We ran PET-OMat-S (machine-learned potential) on Hf2ZnN in R-3m (+1.2% biaxial strain in the (0001) plane) and found that its energy relative to the unstrained cell is 3.939 meV/atom and its mean in-plane stress, positive in tension is 3.314 GPa. We ran GGA-PBEsol on V2HfS4 in Imma, #74 (remark: without LO-TO splitting) and found that its top optical phonon is 394 cm-1. We ran rVV10 on WSeS in P-6m2 (2 + 2 superlattice) (remark: doubtful: two programs disagree under rVV10) and found that its lattice thermal conductivity along the c axis at 300 K is 1.979 W/(m K). When CaMg2Al2Se6 in P1 is calculated with BLYP, the volume is 30.1 Å³/atom. We ran GGA-PBEsol on InAu3 in I4/mmm, #139 and found that its resistivity from phonons at 300 K (in the basal plane) is 9.329 μΩ cm, its resistivity from phonons at 300 K (along c) is 11.35 μΩ cm, its electron-phonon coupling constant λ is 0.464 and its electrons' mean free path at 300 K is 10.43 nm. When InTlCl3 in R3, #146 is calculated with GGA-PBEsol, the elastic Debye temperature is 105.6 K. We ran HSE on LiNaSeO4 in I-4, #82 (remark: without LO-TO splitting) and found that its top optical phonon is 898 cm-1. When LuSc2N in R-3m is calculated with GGA-PBEsol, the density of states within about 0.2 eV of the Fermi level is 1.121 states/eV per atom, the mean Fermi velocity is 1.708 10⁵ m/s, the shear modulus (Hill average) is 37.21 GPa, the Young's modulus (Hill average) is 96.39 GPa, the elastic constant C11 is 165.6 GPa and the elastic constant C12 is 51.02 GPa. We ran GGA-PBEsol on Sn2TiHfC4 in P3m1, #156 (-3% biaxial strain in the (11-20) plane) and found that its volume is 14.6 Å³/atom. When GaMoZrHf in P4mm, #99 is calculated with SevenNet-0 (machine-learned potential), the elastic constant C44 is 33.62 GPa, the Poisson's ratio (Hill average) is 0.419, the longitudinal speed of sound in a polycrystal is 4.166 km/s, the transverse speed of sound in a polycrystal is 1.558 km/s and the elastic Debye temperature is 196.9 K. When Al3Ru2Ca in P4/mmm, #123 is calculated with LDA, the energy of formation is -0.50 eV/atom. We ran GGA-PBEsol on Sc2Sn in I4/mmm and found that its energy of formation is -0.46 eV/atom. We ran GGA-PBEsol on VInCaF6 in P312, #149 (-2.25% uniaxial strain along [0001]) (remark: doubtful: the cell isn't fully relaxed; without LO-TO splitting) and found that its top optical phonon is 492 cm-1. When Mg2ZnIn2Se6 in P1 is calculated with LDA+U (remark: doubtful: it includes the strain energy of another functional's geometry), the energy of mixing from Zn3In2Se6 and Mg3In2Se6 in the R3 structure is 0.282 meV/atom. We ran SCAN+rVV10 on Al3NP2 in P3m1, #156 (at 10 GPa) and found that its calculated band gap is 0.63 eV. When Hf4TeS in Amm2, #38 is calculated with AM05, the density of states within about 0.4 eV of the Fermi level is 0.433 states/eV per atom. We ran r²SCAN on PtIr3Mo4 in Fmm2, #42 and found that its volume is 14.8 Å³/atom. When La3As2S in P-3m1, #164 is calculated with GGA-PBEsol, the bulk modulus is 76 GPa. We ran HSE on Pb2Cd4SSe5 in P3m1, #156 (on the lattice of Cd4Hg2SSe5) and found that its calculated band gap is 1.26 eV. When PtCrZr2 in Cmmm, #65 is calculated with GGA-PBEsol (remark: doubtful: it relaxed to a cell whose proportions differ from the given one's by over 8%), the volume is 17.1 Å³/atom. When PbCdBr6 in R-3, #148 is calculated with BEEF-vdW, the bulk modulus is 16 GPa. When AuNi5 in P4/mmm, #123 is calculated with GGA-PBEsol (remark: without LO-TO splitting), the top optical phonon is 280 cm-1. When Sc2O2S in C2/c is calculated with SevenNet-l3i5 (machine-learned potential), the lowest optical phonon at the zone centre (negative if imaginary) is 139.1 cm⁻¹. We ran HSE on Ga5In2N7 in I-4m2, #119 and found that its calculated smallest direct gap is 1.871 eV. When Ga7PBi6 in I-4m2, #119 is calculated with BEEF-vdW, the energy of formation is 0.00 eV/atom. We ran GGA-PBEsol on Cu2RhTa in I-4m2, #119 and found that its density of states within about 0.2 eV of the Fermi level is 0.568 states/eV per atom, its mean Fermi velocity is 2.163 10⁵ m/s, its shear modulus (Hill average) is 60.04 GPa, its Young's modulus (Hill average) is 165.5 GPa, its elastic constant C11 is 255.3 GPa and its elastic constant C12 is 233.0 GPa. When Cu5AgAl2 in P4/mmm, #123 is calculated with PET-OMat-S (machine-learned potential), the energy of formation is -0.13 eV/atom. When Ga4AlP4Sb in Imm2 (-3% biaxial strain in the (001) plane) is calculated with PBEsol+D3(BJ), the calculated smallest direct gap is 0.654 eV. We ran GGA-PBEsol on MnOs2Al3 in Cmmm (on the lattice of MnFe2Al3) and found that its net moment is 0.00 μB/atom. We ran rev-vdW-DF2 on Sb2Se2Te in R-3m, #166 (remark: without LO-TO splitting) and found that its top optical phonon is 187 cm-1. When Al3Pt2Lu in P6/mmm, #191 is calculated with GGA-PBEsol, the lowest optical phonon at the zone centre (negative if imaginary) is 68.84 cm⁻¹, the resistivity from phonons at 300 K (in the basal plane) is 38.27 μΩ cm, the resistivity from phonons at 300 K (along c) is 16.26 μΩ cm, the electron-phonon coupling constant λ is 0.828 and the electrons' mean free path at 300 K is 7.380 nm. When Ru2CaGeP in I4mm, #107 is calculated with HSE (remark: without LO-TO splitting), the top optical phonon is 378 cm-1.